Relaxed structures from a DFT study of the gas-phase protolysis Ru(OH)Cl(CO)3 + H2O → Ru(OH)2(CO)3 + HCl

They can include metastable forms and fragments. Learned potentials proposed many of the starting structures.

A free molecule (3 C, 1 Cl, 1 H, 4 O and 1 Ru atoms, singlet), relaxed in ωB97X-D3(BJ):
10
pbc="F F F"
Ru 0.015 -0.093 0.261
C -0.756 -0.89 -1.259
O -1.218 -1.457 -2.129
C -0.75 1.502 -0.386
O -1.207 2.498 -0.686
C 1.754 0.198 -0.553
O 2.773 0.364 -1.019
Cl -1.926 -0.534 1.485
O 0.98 -0.669 1.803
H 0.335 -0.918 2.484

A free molecule (3 C, 2 H, 5 O and 1 Ru atoms, singlet), relaxed in ωB97X-D3(BJ):
11
pbc="F F F"
Ru -0.177 0.034 0.21
C -0.116 -1.615 1.243
O -0.086 -2.556 1.874
C 1.497 -0.26 -0.487
O 2.561 -0.378 -0.882
C -0.922 -0.763 -1.371
O -1.421 -1.184 -2.303
O -0.488 1.866 -0.442
H -0.475 2.006 -1.394
O -0.153 0.956 1.897
H -0.22 1.894 1.656

The reactants' complex (3 C, 1 Cl, 3 H, 5 O and 1 Ru atoms, singlet), relaxed in ωB97X-D3(BJ):
13
pbc="F F F"
Ru -0.021 -0.052 -0.195
C 0.181 -1.573 -1.289
O 0.286 -2.516 -1.91
C -0.764 1.008 -1.628
O -1.237 1.633 -2.448
C 1.791 0.52 -0.476
O 2.866 0.847 -0.628
Cl -2.216 -0.72 0.384
O 0.62 -0.943 1.508
H -0.052 -1.584 1.773
O -0.287 1.385 1.392
H -1.245 1.356 1.555
H 0.079 0.639 1.961
